Simulation summary

CaCu3Zn2 (P6/mmm) by r2SCAN meta-GGA => average volume of calcium atoms by Bader partitioning 13.6 Å³, average volume of copper atoms by Bader partitioning 16.4 Å³, average volume of zinc atoms by Bader partitioning 15.3 Å³
orthorhombic Hf(O2)(SO4) (#62) by r2SCAN meta-GGA => average volume of hafnium atoms by Bader partitioning 9.5 Å³, average volume of sulfur atoms by Bader partitioning 3.3 Å³, average volume of oxygen atoms by Bader partitioning 14.8 Å³